Simulation summary

Formula  Space group  Case  Functional  Vacuum work function [eV]  experiment
Sc2Pt  #62  (112) surface  r2SCAN  3.53  -
Zr4Zn2O  C2/m  (31-1) surface  r2SCAN  3.82  -
LuCuGa2  Cmcm  (010) surface  r2SCAN  4.41  -
Ti5GeSi2  #140  (211) surface  r2SCAN  4.04  -
AgV2O6  P-1  (01-2) surface  r2SCAN  7.01  -
B2 OsSi  -  (210) surface  r2SCAN  4.85  -
MoCr2C  #63  (001) surface, NM calculation  r2SCAN  4.16  -
Ti3N2  C2/m  (100) surface  r2SCAN  3.50  -
CeMgSn  #62  (001) surface  PBEsol  2.89  -
BiSc3Te2  #71  (010) surface  r²SCAN+rVV10  3.48  -
Hf3TiN  #12  (11-1) surface  r2SCAN  4.29  -
Fe3Al2Si4  Cmcm  (112) surface, no spin  r2SCAN  4.53  -
YCu2Ga3  #191  (11-21) surface  r²SCAN+rVV10  4.28  -
NaPd3B  #191  (10-11) surface  r2SCAN  3.71  -
YRu2SiC  Cmcm  (112) surface  r2SCAN  4.12  -
A15 Mo3Ge  -  (111) surface  r2SCAN  4.14  -
B2 USb  -  (221) surface  r2SCAN  3.73  -
NbSn2  #70  (001) surface  r2SCAN  4.34  -
α-Ti  P63/mmc  (11-20) surface  r2SCAN  3.22  Ti (P63/mmc): work function = 4.33 eV (approximate)
TbTiGe  I4/mmm  (001) surface  r2SCAN  2.39  -
LiIr  P-6m2  (0001) surface  r2SCAN  1.97  -
L11 PdPt  #166  (01-15) surface  r²SCAN+rVV10  5.22  -
La3MgN  #221  (210) surface  r2SCAN  2.61  -
MnFeSi2  #4  (20-1) surface  r2SCAN  4.72  -